DFT results

formula & case & theory & remark & result \\
\hline
hydrogen interstitial near the heterointerface of an amorphous Al$_2$O$_3$ film on amorphous InGaZnO$_4$ & within amorphous Al$_2$O$_3$, 5.2 Å off interface 2, attached to 1 O in charge state q = +1, to 3 Al in charge state q = -1 & HISS & one site in one model; one charge is only metastable; the same calculation in HSE06 missed its lab check & transition level above valence band of amorphous InGaZnO4 (+1/0) 6.31 eV \\
missing O atom with F added, near the boundary of amorphous SiO$_2$ on amorphous InGaZnO$_4$ (model 2) & at a depth of 1.7 Å in amorphous SiO$_2$ from interface 1 & HSE06 hybrid DFT & one site in one model; one charge is only metastable; a nearby site is lower; a lower state of another sort isn't counted; includes a wider rearrangement of the stack; this method missed its lab check & transition level above valence band of amorphous InGaZnO4 (+1/-1) 2.73 eV \\